Calculated properties

NbMoSi (space group P-62m, #189), Mn_Mo center, 11.1% Mn doping
functional: DFT-PBEsol
DOS within ~0.4 eV of E_F: 0.418 states/eV per atom